DFT results

Formula, Symmetry, System, Functional, Remark, Result
Hf6CN5, C2/m, "(100) facet, 20.3 Å thick film", r2SCAN, -, mean distance to the nearest neighbour 2.219 Å; distance between the film's outermost nuclei 18.25 Å; shortest distance between two atoms 2.105 Å
GeSiO4, P-421m, "(100) facet, 4.4 Å thick film", PBE, -, mean distance to the nearest neighbour 1.675 Å; distance between the film's outermost nuclei 3.799 Å; shortest distance between two atoms 1.629 Å
4H-ZnS, -, "(10-10) facet, 6.7 Å thick film", PBE, -, mean distance to the nearest neighbour 2.258 Å; distance between the film's outermost nuclei 6.037 Å; shortest distance between two atoms 2.205 Å
Ge2SSe, Pmc21, "sheet, 4 layers", rev-vdW-DF2, -, mean distance to the nearest neighbour 2.488 Å; height between the outermost atoms 18.80 Å; mean spacing of the layers 5.391 Å
molybdenum chromium nitride Mo3CrN4, P-3m1, "(10-10) facet, 9.8 Å thick film", PBE, doubtful, mean distance to the nearest neighbour 2.077 Å; distance between the film's outermost nuclei 8.816 Å; shortest distance between two atoms 1.910 Å
CSi3, Fmm2, "(100) surface, 10.2 Å film", PBE, -, mean distance to the nearest neighbour 1.893 Å; distance between the film's outermost nuclei 8.774 Å; shortest distance between two atoms 1.807 Å
Au, I4/mmm, "(001) facet, 10.1 Å thick film", PBEsol, doubtful, mean distance to the nearest neighbour 2.799 Å; distance between the film's outermost nuclei 8.507 Å; shortest distance between two atoms 2.778 Å
Bi2In2As3Br3, Cm, "free-standing 2D crystal, 3-layer stack", PBE+D3(BJ), -, mean distance to the nearest neighbour 2.744 Å; height between the outermost atoms 26.95 Å; mean spacing of the layers 9.872 Å
Cs6O2ICl, P-6m2, "(11-20) facet, 12.2 Å thick film", PBE, -, mean distance to the nearest neighbour 3.001 Å; distance between the film's outermost nuclei 11.80 Å; shortest distance between two atoms 2.744 Å
tungsten ruthenium oxide WRuO4, Cmmm, "(010) facet, 3.4 Å thick film", PBEsol, -, mean distance to the nearest neighbour 1.937 Å; distance between the film's outermost nuclei 2.600 Å; shortest distance between two atoms 1.904 Å
Li3In intermetallic, Fm-3m, "(110) facet, 7.0 Å thick film", PBE, -, mean distance to the nearest neighbour 2.759 Å; distance between the film's outermost nuclei 4.776 Å; shortest distance between two atoms 2.637 Å
ruthenium cobalt silicide RuCoSi2, -, "film with its surfaces parallel to the (100) planes, ~9 Å thick, outermost Ru replaced by Pt", PBE, -, mean distance to the nearest neighbour 2.329 Å; height between the outermost atoms 8.247 Å; distance from a replaced site to the nearest atom of the rest of the film 2.357 Å
BaGeO3, P212121, "(001) surface, 19.3 Å film", r2SCAN, -, mean distance to the nearest neighbour 1.925 Å; distance between the film's outermost nuclei 17.21 Å; shortest distance between two atoms 1.710 Å
manganese cobalt boride MnCoB4, Pmm2, "(110) facet, 7.1 Å thick film", PBEsol, -, mean distance to the nearest neighbour 1.809 Å; distance between the film's outermost nuclei 5.352 Å; shortest distance between two atoms 1.681 Å
inverse Heusler Mn2RuSi, -, "(110) facet, 8.1 Å thick film", PBEsol, doubtful, mean distance to the nearest neighbour 2.437 Å; distance between the film's outermost nuclei 6.253 Å; shortest distance between two atoms 2.389 Å
FePCl, Pmn21, "(100) facet, 5.0 Å thick film", PBE, doubtful, mean distance to the nearest neighbour 2.130 Å; distance between the film's outermost nuclei 3.664 Å; shortest distance between two atoms 2.054 Å
Ta2W intermetallic, Fmmm, "(100) facet, 8.1 Å thick film", PBEsol, -, mean distance to the nearest neighbour 2.643 Å; distance between the film's outermost nuclei 6.215 Å; shortest distance between two atoms 2.592 Å
AlGa3As4, Cm, "(010) surface, 7.9 Å film", LDA, -, mean distance to the nearest neighbour 2.411 Å; distance between the film's outermost nuclei 6.428 Å; shortest distance between two atoms 2.390 Å
cubic SrF2, Fm-3m, "(111) surface, 10.2 Å film", PBE, -, mean distance to the nearest neighbour 2.516 Å; distance between the film's outermost nuclei 8.376 Å; shortest distance between two atoms 2.511 Å
TiNbRu2 intermetallic, Fm-3m, "(110) facet, 6.6 Å thick film", PBEsol, -, mean distance to the nearest neighbour 2.617 Å; distance between the film's outermost nuclei 4.487 Å; shortest distance between two atoms 2.548 Å
HfZr2CN2, Imm2, "(010) facet, 6.9 Å thick film", PBEsol, -, mean distance to the nearest neighbour 2.224 Å; distance between the film's outermost nuclei 4.663 Å; shortest distance between two atoms 2.148 Å
In3Al3P3Sb2As, P31m, "(10-10) facet, 12.6 Å thick film", PBE, -, mean distance to the nearest neighbour 2.506 Å; distance between the film's outermost nuclei 11.88 Å; shortest distance between two atoms 2.346 Å
rocksalt CaS, -, "(001) facet, 14.1 Å thick film", PBEsol, -, mean distance to the nearest neighbour 2.794 Å; distance between the film's outermost nuclei 11.34 Å; shortest distance between two atoms 2.758 Å
hafnium titanium nitride HfTiN2, P4/mmm, "(110) facet, 6.5 Å thick film", LDA, -, mean distance to the nearest neighbour 2.107 Å; distance between the film's outermost nuclei 4.490 Å; shortest distance between two atoms 1.984 Å